Computed values

According to ωB97M-V/SMD//B3LYP-D4, the NH$_3$-aided reaction of Si(NHSiH$_3$)$_2$F-NHSiH$_3$ (SiN cluster model) with liquid water to break the Si-N bond (3 further explicit waters, etchant at 1 mol/L, associative path) (remark: this method missed its lab check; the change with temperature is unreliable; a lower path may exist; ωB97M-V's Si-N barriers are far below those from measured etch rates) has an effective activation Gibbs energy at 80 °C (maximum rise above the lowest preceding minimum, reactants included) of 59.1 kJ/mol and a base-10 logarithm of the per-bond Eyring rate in s⁻¹ at 80 °C and an etchant concentration of 1 mol L⁻¹ of 4.1.

According to ωB97M-V/SMD//B3LYP-D4, the wet-etch step in which aqueous H$_2$F$_3$⁻ breaks the Si-O bond of the SiO$_2$ cluster model Si(OSiH$_3$)(OH)$_2$-OSiH$_3$ (3 further explicit waters, etchant at 1 mol/L, associative path) (remark: this method missed its lab check; the change with temperature is unreliable) has an effective activation Gibbs energy at 80 °C (maximum rise above the lowest preceding minimum, reactants included) of 60.6 kJ/mol and a base-10 logarithm of the per-bond Eyring rate in s⁻¹ at 80 °C and an etchant concentration of 1 mol L⁻¹ of 3.9.

At the ωB97M-V/SMD//B3LYP-D4 level, the aqueous cleavage of the Ge-H bond of GeH(GeH3)2-H (a cluster model of germanium) by HF2⁻ with NH4⁺ (3 further explicit waters, etchant at 1 mol/L, its parts already together, direct path with no adduct) (remark: this method missed its lab check; the change with temperature is unreliable; ωB97M-V's barriers for Ge and SiGe are far above those from measured etch rates) shows an effective activation Gibbs energy at 80 °C (maximum rise above the lowest preceding minimum, reactants included) of 140.7 kJ/mol and a log10 of the Eyring rate constant per bond (s⁻¹) at 80 °C and 1 M preassociated etchant of -7.9.

According to ωB97M-V/SMD//B3LYP-D4, the aqueous-phase scission of the Si-C linkage by F⁻ in the Si(OSiH$_3$)$_2$(OH)-CH$_3$ cluster representing a low-κ organosilicate dielectric (3 further explicit waters, etchant at 1 mol/L, associative path) (remark: this method missed its lab check; the change with temperature is unreliable) has an effective activation Gibbs energy at 80 °C (maximum rise above the lowest preceding minimum, reactants included) of 181.0 kJ/mol and a base-10 logarithm of the per-bond Eyring rate in s⁻¹ at 80 °C and an etchant concentration of 1 mol L⁻¹ of -13.9.

At the ωB97M-V/SMD//B3LYP-D4 level, the aqueous cleavage of the Si-C bond of Si(OH)3-CH2Si(OH)3 (a cluster model of SiC or SiCO) by OH⁻ (3 further explicit waters, etchant at 1 mol/L, associative path) (remark: this method missed its lab check; the change with temperature is unreliable) shows an effective activation Gibbs energy at 80 °C (maximum rise above the lowest preceding minimum, reactants included) of 100.3 kJ/mol and a base-10 logarithm of the per-bond Eyring rate in s⁻¹ at 80 °C and an etchant concentration of 1 mol L⁻¹ of -2.0.

According to ωB97M-V/SMD//B3LYP-D4, neutral Sn–O bond hydrolysis in Sn(OH)$_3$–OSn(OH)$_3$ (SnO$_2$ cluster model) in water (2 further explicit waters, in pure water, hydrolysis) (remark: this method missed its lab check; the change with temperature is unreliable; rough, as its top isn't a saddle; the metal has fewer neighbors than in many solids, so may react far more easily than its film; the metal may hold too few waters; ωB97M-V's barriers on metals are below measured ones; forms with a further bridge, which can be much lower, were left out) has an effective activation Gibbs energy at 80 °C (maximum rise above the lowest preceding minimum, reactants included) of 43.3 kJ/mol, a log10 of the Eyring rate constant per bond (s⁻¹) in pure water at 80 °C of 6.5, an effective activation Gibbs energy at 160 °C (maximum rise above the lowest preceding minimum, reactants included) of 44.6 kJ/mol and a log10 of the Eyring rate constant per bond (s⁻¹) in pure water at 160 °C of 7.6.

According to ωB97M-V/SMD//B3LYP-D4, NH$_3$ attack on the germanium model cluster Ge(GeH$_3$)(OH)$_2$-GeH$_3$ with Ge–Ge bond rupture in aqueous solution (3 further explicit waters, etchant at 1 mol/L, direct path with no adduct) (remark: this method missed its lab check; the change with temperature is unreliable; ωB97M-V's barriers for Ge and SiGe are far above those from measured etch rates) has an effective activation Gibbs energy at 80 °C (maximum rise above the lowest preceding minimum, reactants included) of 141.7 kJ/mol and a base-10 logarithm of the per-bond Eyring rate in s⁻¹ at 80 °C and an etchant concentration of 1 mol L⁻¹ of -8.1.

At the ωB97M-V/SMD//B3LYP-D4 level, Ge-Ge bond scission by HF(aq) in Ge(SiH$_3$)$_2$(OH)-GeH$_3$ (a molecular model of SiGe) (3 further explicit waters, etchant at 1 mol/L, direct path with no adduct) (remark: this method missed its lab check; the change with temperature is unreliable; ωB97M-V's barriers for Ge and SiGe are far above those from measured etch rates) shows an effective activation Gibbs energy at 80 °C (maximum rise above the lowest preceding minimum, reactants included) of 148.1 kJ/mol and a base-10 logarithm of the per-bond Eyring rate in s⁻¹ at 80 °C and an etchant concentration of 1 mol L⁻¹ of -9.0.

At the ωB97M-V/SMD//B3LYP-D4 level, the wet-etch step in which aqueous HF$_2$⁻ breaks the Ge-O bond of the SiGe cluster model GeH$_2$(SiH$_3$)-OH (3 further explicit waters, etchant at 1 mol/L, associative path) (remark: this method missed its lab check; the change with temperature is unreliable) shows an effective activation Gibbs energy at 80 °C (maximum rise above the lowest preceding minimum, reactants included) of 60.4 kJ/mol and a base-10 logarithm of the per-bond Eyring rate in s⁻¹ at 80 °C and an etchant concentration of 1 mol L⁻¹ of 3.9.

According to ωB97M-V/SMD//B3LYP-D4, the aqueous cleavage of the Si-O bond of Si(OH)2F-OSi(OH)3 (a cluster model of SiO2) by water (helped by NH4⁺) (3 further explicit waters, etchant at 1 mol/L, associative path) (remark: this method missed its lab check; the change with temperature is unreliable) has an effective activation Gibbs energy at 80 °C (maximum rise above the lowest preceding minimum, reactants included) of 74.5 kJ/mol and a base-10 logarithm of the per-bond Eyring rate in s⁻¹ at 80 °C and an etchant concentration of 1 mol L⁻¹ of 1.9.

At the ωB97M-V/SMD//B3LYP-D4 level, water-induced rupture of the Si–Si bond in the model SiGe cluster Si(GeH$_3$)(SiH$_3$)(OH)-SiH$_3$ in aqueous medium (3 further explicit waters, in pure water, direct path with no adduct) (remark: this method missed its lab check; the change with temperature is unreliable) shows an effective activation Gibbs energy at 80 °C (maximum rise above the lowest preceding minimum, reactants included) of 117.3 kJ/mol, a log10 of the Eyring rate constant per bond (s⁻¹) in pure water at 80 °C of -4.5, an effective activation Gibbs energy at 160 °C (maximum rise above the lowest preceding minimum, reactants included) of 131.1 kJ/mol and a log10 of the Eyring rate constant per bond (s⁻¹) in pure water at 160 °C of -2.9.

At the ωB97M-V/SMD//B3LYP-D4 level, the wet-etch step in which aqueous HF$_2$⁻ breaks the B-O bond of the B$_2$O$_3$ cluster model B(OH)$_2$-OB(OH)$_2$ (3 further explicit waters, etchant at 1 mol/L, associative path) (remark: this method missed its lab check; the change with temperature is unreliable) shows an effective activation Gibbs energy at 80 °C (maximum rise above the lowest preceding minimum, reactants included) of 58.4 kJ/mol and a base-10 logarithm of the per-bond Eyring rate in s⁻¹ at 80 °C and an etchant concentration of 1 mol L⁻¹ of 4.2.

At the ωB97M-V/SMD//B3LYP-D4 level, the wet-etch step in which HCl in water breaks the Ge-Si bond of the SiGe cluster model Ge(SiH$_3$)(OH)$_2$-SiH$_3$ (3 further explicit waters, etchant at 1 mol/L, its parts already together, direct path with no adduct) (remark: this method missed its lab check; the change with temperature is unreliable; ωB97M-V's barriers for Ge and SiGe are far above those from measured etch rates) shows a Gibbs free energy barrier at 80 °C (largest rise from the reactants or any preceding minimum, including off-path minima) of 153.4 kJ/mol and a log10 of the Eyring rate constant per bond (s⁻¹) at 80 °C and 1 M preassociated etchant of -9.8.

At the ωB97M-V/SMD//B3LYP-D4 level, the aqueous oxidation of the Si-Si bond of SiH2(OH)-SiH3 (a cluster model of silicon) by peracetic acid (3 further explicit waters, etchant at 1 mol/L, multistep oxidation) (remark: this method missed its lab check; the change with temperature is unreliable) shows an effective activation Gibbs energy at 80 °C (maximum rise above the lowest preceding minimum, reactants included) of 95.5 kJ/mol and a base-10 logarithm of the per-bond Eyring rate in s⁻¹ at 80 °C and an etchant concentration of 1 mol L⁻¹ of -1.3.

At the ωB97M-V/SMD//B3LYP-D4 level, the aqueous-phase reaction of HF$_2$⁻ with the hydrogen-terminated Si10 cage that cleaves the SiF-Si bond at a corner representing the (111) surface (3 further explicit waters, etchant at 1 mol/L, associative path) (remark: this method missed its lab check; the change with temperature is unreliable) shows an effective activation Gibbs energy at 80 °C (maximum rise above the lowest preceding minimum, reactants included) of 94.7 kJ/mol and a base-10 logarithm of the per-bond Eyring rate in s⁻¹ at 80 °C and an etchant concentration of 1 mol L⁻¹ of -1.1.

At the ωB97M-V/SMD//B3LYP-D4 level, the aqueous cleavage of the B-O bond of B(OH)2-OB(OH)2 (a cluster model of B2O3) by OH⁻ (3 further explicit waters, etchant at 1 mol/L, associative path) (remark: this method missed its lab check; the change with temperature is unreliable) shows an effective activation Gibbs energy at 80 °C (maximum rise above the lowest preceding minimum, reactants included) of 43.7 kJ/mol and a base-10 logarithm of the per-bond Eyring rate in s⁻¹ at 80 °C and an etchant concentration of 1 mol L⁻¹ of 6.4.